Computed values

Formula, Symmetry, System, expt., Method, Calculated band gap E_g [eV]
Cd2Ti, P4/nmm, -, -, OFR2, 0.00
4H-SZn, -, +2.4% axial strain along [11-20] at fixed cross-section, "unstrained SZn (4H, P63mc): band gap = 3.85 eV", vdW-DF3-opt2, 1.85
Au2BaGa2, I4/mmm, +2.25% strain applied along the [001] axis, -, rSCAN, 0.00
YScNb2O8, P2, -, -, optB86b-vdW, 3.33
Ti4MoNi, P4/mmm, -, -, HSE03, 0.00
CaTaIr, P4/nmm, on the lattice of CaHfIr, -, DFT-PBEsol, 0.00
Co2Sb2Zr, I4/mmm, -, -, PBEsol+SOC, 0.00
HgNi, Pm-3m, -0.75% biaxial strain in the (001) plane, -, DFT-PBEsol, 0.00
Ga2AlBAs4, I-42m, -, -, r²SCAN+SOC, 1.26
Al3Cu3NbTa, P4mm, "(001)-plane biaxial strain: +3%, cell clamped out of plane", -, DFT-HSE06, 0.00
O4Zn2Zr, Imma, -, -, DFT-r2SCAN, 2.73
Al4O8Si, C2/m, -, "Al4O8Si (mullite, Pbam): band gap = 7.7 eV (single crystal, electron energy loss)", HSEsol, 6.54